Within rev-vdW-DF2//r2SCAN+rVV10, the etch step (*O)2SiF2 + FNO(g) → (*O)SiF3 + *ONO (FNO breaking the Si-O back bond) on amorphous SiO2 with a surface F coverage of 4.1 nm⁻² (Si center, neighbors before reaction F (1.56 Å), F (1.58 Å), O (1.60 Å) and O (1.61 Å), scission of the 1.61 Å bond, 1.45 nm² cell) (remark: r2SCAN+rVV10 missed its lab check on barriers; a lower path may exist; one patch of a glass that a learned potential made; one site of one small amorphous model; the surface is metastable, as it has a lower form) is found to have a forward barrier from the adsorbed state of 0.40 eV, an energy of the transition state with respect to the infinitely separated reactants of 0.11 eV, a reverse activation energy of 0.17 eV and an overall reaction barrier, taken as the greatest climb from any state to one after it of 0.40 eV.
The etch step (*Si)2(*SiH)SiF + HF(g) + NH3(g) → (*Si)(*SiH)SiF2 + *SiH + NH3(g) (HF breaking the Si-Si back bond, with NH3 as the proton's relay) on Si(100)-(2×1):H with one H on each dimer atom (surface unit cell of 1.18 nm²) was studied in ωB97M-V//r2SCAN+rVV10 with a CCSD(T) cluster correction (remark: r2SCAN+rVV10 missed its lab check on barriers), where its activation energy Ea, referenced to the adsorbed state equals 0.98 eV, its ETS − E_separated reactants equals 0.10 eV and its transition-state energy relative to the adsorbed products equals 1.20 eV.
Within optB88-vdW//r2SCAN+rVV10, the reaction C4H10O3P* → C4H10O2P* + O* at a full inhibitor layer of butylphosphonic acid (bound by BuPO3H2 → PC4H10O3* + ½ H2; 5.9 per nm²) on bare Mo(110) (1.54 nm² cell) (remark: r2SCAN+rVV10 missed its lab check on layers' densities and losses; a structure isn't fully relaxed; other bonds change too) is found to have an activation barrier of 1.45 eV.
Within r2SCAN+rVV10, the reaction H* + H* → H2(g) (recombinative desorption) at neighbouring atoms of two dimers in one row (Ge-H and Ge-H) on H-passivated Si0.75Ge0.25(001)-(2×1) strained to the Si lattice constant (−1.0%) (surface cell area 2.36 nm²) (remark: this method missed its lab check on barriers; one random arrangement of the alloy) is found to have an activation energy of 1.69 eV, an energy barrier of the reverse surface reaction, from adsorbed products of 0.01 eV and a ΔE‡_overall, largest rise from any state to a subsequent one, desorption step included of 1.73 eV.
The reaction SiCl2(g) → SiCl2* (addition to dangling bonds; the Si atom bridges the two sites) at the two atoms of one dimer (bare Ge and bare Ge) on clean Ge(001) 2×1 (surface cell area 2.56 nm²) was studied in r2SCAN+rVV10 (remark: this method missed its lab check on barriers; no saddle was found; the barrier from the intact adsorbed state is unknown), where its activation barrier from the start of the path equals 0.00 eV.
The reaction Si(nBu)(OH)3 → C4H11O3Si* + H* (by O-H scission, opening one of the surface's Si-N bonds; Si(nBu)(OH)3 = butyltrihydroxysilane) on amorphous Si3N4 with surface densities of 4.3 NH2 and 4.3 NH per nm² (1.16 nm² surface unit cell) was studied in r2SCAN+rVV10 (remark: this method missed its lab check on barriers; crowded by its periodic images; its edge-sharing tetrahedra may be unusually reactive; one patch of a glass that a learned potential made; the slab has a lower form), where its activation energy Ea referenced to the adsorbed state equals 1.04 eV and its energy of the transition state with respect to the separated reactants equals -0.41 eV.
Within HSE06-D3(BJ)//r2SCAN+rVV10, the reaction HfCp(OMe)3 → Hf(C5H5)(OMe)2* + OMe* (HfCp(OMe)3 = (cyclopentadienyl)trimethoxohafnium) on a-Ta2O5 (4.7 OH/nm²) (1.27 nm² surface unit cell) (remark: r2SCAN+rVV10 missed its lab check on barriers; crowded by its periodic images; includes a rearrangement of the surface; one patch of a glass that a learned potential made; the saddle may be that of another motion; the slab has a lower form) is found to have an activation energy Ea referenced to the adsorbed state of 0.64 eV.
Within rev-vdW-DF2//r2SCAN+rVV10, the reaction Ru(acac)2(CO)2 → Ru(acac)2(CO)* + CO* (Ru(acac)2(CO)2 = bis(acetylacetonato)dicarbonylruthenium) on bare Ru(0001) (1.57 nm² cell) (remark: r2SCAN+rVV10 missed its lab check on barriers; the adsorbed molecule has a nearly broken bond) is found to have an activation energy Ea referenced to the adsorbed state of 0.51 eV.
The reaction SiH2Cl2(g) → SiHCl2* + H* (dissociative adsorption) at the two atoms of one dimer (bare Si and bare Si) on clean Si0.5Ge0.5(001)-(2×1) with ain-plane = a_Si (ε = −2.0%) (surface cell area 2.36 nm²) was studied in rev-vdW-DF2//r2SCAN+rVV10 (remark: r2SCAN+rVV10 missed its lab check on barriers; one random arrangement of the alloy), where its Ea (relative to the adsorbed state) equals 0.35 eV, its ETS − E(separated reactants) equals -0.09 eV, its reverse activation energy equals 1.97 eV and its effective energy barrier (largest climb from any state to any later state on the path) equals 0.35 eV.
The reaction Ru(chd)(CO)3 → Ru(chd)(CO)2* + CO (neutral ligand's displacement; chd = 1,3-cyclohexadiene) on hydroxylated monoclinic HfO2(-111), with 2.3 terminal OH and 2.3 bridging OH per nm² (1.31 nm² cell) was studied in r2SCAN+rVV10 (remark: not checked against measurements), where its Ea (relative to the adsorbed state) equals 1.28 eV, its ETS − E(separated reactants) equals 0.24 eV, its energy barrier of the reverse surface reaction, from adsorbed products equals 0.29 eV and its ΔE‡_overall, largest rise from any state to a subsequent one, desorption step included equals 1.29 eV.
The reaction HfCp2Me2 → Hf(C5H5)Me2* + C5H5* (HfCp2Me2 = bis(cyclopentadienyl)dimethylhafnium) on bare TiN(100) (1.16 nm² cell) was studied in RPBE//r2SCAN+rVV10 (remark: r2SCAN+rVV10 missed its lab check on barriers), where its activation energy Ea referenced to the adsorbed state equals 1.87 eV and its energy of the transition state with respect to the separated reactants equals 2.32 eV.
Within rev-vdW-DF2//r2SCAN+rVV10, the reaction H* + H* → H2(g) (recombinative desorption) at neighbouring atoms of two dimers in one row (Si-H and Si-H) on otherwise clean Si(001)-2×1 with one P atom in the nearest top site of the same kind that isn't bonded to the site (surface cell area 2.36 nm²) (remark: r2SCAN+rVV10 missed its lab check on barriers; a bare dimer is flat rather than buckled in some state; its electronic state is in doubt) is found to have an activation energy of 2.03 eV and an energy barrier of the reverse surface reaction, from adsorbed products of 0.07 eV.